Calculations on low-density amorphous InGaZnO₄ (5.53 g/cm³) with one O atom replaced by N (O site, d(Ga–O) = 1.81, 1.90 Å and d(In–O) = 2.14 Å in the defect-free cell) with DD-PBE0 (remark: a learned potential made the glass; not checked against measurements, and a related check on crystals missed; a single hole may be bound too weakly; one site in one model) yield an Ec − ε(+/0) of 1.87 eV, an Ec − ε(0/−) of 1.00 eV, an ε(+/0) − Ev of 1.77 eV and an ε(0/−) − Ev of 2.64 eV.